DFT results

## gas-phase association complex of MoOF₄ and cyclo-(CH₂SiH₂CH₂SiH₂) preceding formation of MoO(CH₂SiH₂CH₂SiH₂F)F₃, singlet; second reactant: a molecular model of a carbosilane ring of two Si; surface modeled: a low-k organosilicate
PBE0-D3(BJ)//ωB97X-D3(BJ) results
remark: not checked against measurements
enthalpy at 298 K with respect to the infinitely separated reactants: -24.3 kJ/mol

## the product complex of the gas-phase ligand exchange Ni(acac)2 + AlH3 → NiH(acac) + AlH2(acac), triplet; acac: acetylacetonate
ωB97M-V//ωB97X-D3(BJ) results
remark: not checked against measurements; a ground state's spin is unsure
enthalpy at 298 K with respect to the infinitely separated reactants: -179.1 kJ/mol